Crystal, Space group, Functional, Result
Th3VN6, Cmc21, r²SCAN, net spin moment (with spin-orbit coupling) 0.93 μB per formula unit
C17H13CuN3O6, C2, r²SCAN+rVV10, shear modulus 11.2 GPa; Young's modulus 28.8 GPa; Poisson ratio 0.29; density 1.85 g/cm³; hydrostatic bulk modulus 16.2 GPa; universal anisotropy index 5.9
Cs4Rb3KH8, "R-3m, no. 166", r²SCAN+rVV10, volume 28 Å³ per atom
BaSrGeSe4, "P2_1/m, no. 11", r²SCAN+rVV10, energy above hull 0.0 meV/atom; cohesive energy 4.28 eV/atom; density 4.93 g/cm³
AgZn6Al5, "C2/m, no. 12", r²SCAN, formation energy 0.0 eV per atom
CdCN3H6Br3, C2/c, r²SCAN+rVV10, field gradient Vzz (Cd) -5.78 ×10²¹ V/m²; field gradient's asymmetry (Cd) 0.98; field gradient Vzz (C) 2.64 ×10²¹ V/m²; field gradient's asymmetry (C) 0.02
La5MgRe3O16, P-1, r²SCAN, elastic constant (C44) 77.7 GPa; elastic constant (C55) 75.0 GPa; elastic constant (C66) 75.6 GPa; elastic constant (C14) 6.5 GPa; elastic constant (C15) 3.7 GPa; elastic constant (C16) -16.2 GPa
Mg2FeNb2O8, C2/c, r²SCAN+U shifted to the HSE06 gap, refractive index at long wavelengths 2.11; electronic permittivity 4.46; refractive index at 589 nm 2.18; birefringence at long wavelengths 0.070; birefringence at 589 nm 0.074; onset of direct absorption at 1 per μm 2.94 eV
BaAu2S2, I41/amd, r²SCAN+rVV10, mean Bader basin volume (Ba) 26.4 Å³; mean Bader basin volume (Au) 27.3 Å³; mean Bader basin volume (S) 25.2 Å³
SrLa3VO8, Cmcm, r²SCAN, electron density of states mass 6.8 m_e; effective density of conduction states at 300 K 4.5e+20 per cm³; distance to the next conduction band 0.00 eV; hole mass 2.7 m_e; hole density of states mass 6.2 m_e; effective density of valence states at 300 K 3.9e+20 per cm³
Eu2AlTiO6, P21/c, r²SCAN, site moments (Eu) 6.36 μB
MgMn2Pd5, I4/mmm, r²SCAN, mean Bader basin volume (Mg) 5.5 Å³; mean Bader basin volume (Mn) 11.0 Å³; mean Bader basin volume (Pd) 18.5 Å³